Computed values

In3BN3P (P3m1) | r2SCAN | volume per atom: 15 Å^3/atom
Sc2AlN3 (C2/m) | HSE06 | volume per atom: 10 Å^3/atom
RbICl2 (P63/mmc) | r2SCAN | effective mass of electrons: 1.08 m_0
AgAuN4Te2 (P-1) | r²SCAN+D3(BJ)-ATM+SOC | calculated bandgap: 0.3 eV
La2GaSi2 (Immm) | PBEsol | polycrystalline longitudinal sound velocity: 4.613 km/s | transverse elastic wave velocity in the polycrystal: 2.631 km/s | Debye temperature from elastic constants: 307.7 K
ordered Zn0.25Hg0.75Se (P-43m) | HSE06 (remark: doubtful: it includes the strain energy of another functional's geometry) | enthalpy of mixing ΔH_mix from the F-43m end members ZnSe and HgSe: 11.40 meV per atom
SrLiSb (P-6m2) | HISS+SOC | compression modulus: 34 GPa
Al3Ni2 (Immm), +2% biaxial strain in the (100) plane | PBEsol | volume per atom: 13 Å^3/atom
ordered PtTe0.75S0.25Se (Cm) | LDA (remark: doubtful: it includes the strain energy of another functional's geometry) | enthalpy of mixing ΔH_mix from the P2/m end members PtSSe and PtTeSe: 16.36 meV per atom
RuAl2 (I4/mmm), -2.25% uniaxial strain along [110] | LDA (remark: without LO-TO splitting) | maximum zone-center phonon frequency (no LO-TO splitting): 454 cm^-1
Co2AlSi2 (P-3m1), +2% biaxial strain in the (0001) plane | PBEsol | volume per atom: 12 Å^3/atom
Mg4PAsI2 (P2/m) | PBEsol | volume per atom: 24 Å^3/atom
In5GaP4Sb2 (C222) | PBEsol | compression modulus: 58 GPa
LaPtSb (Cmcm) | HSE06 | density of states within about 0.4 eV of the Fermi energy: 0.319 states/eV per atom
BaCa8As6 (R-3) | MN12-SX | calculated bandgap: 2.1 eV
NaLi2InP2 (P-3m1) | r2SCAN | effective mass of electrons: 0.42 m_0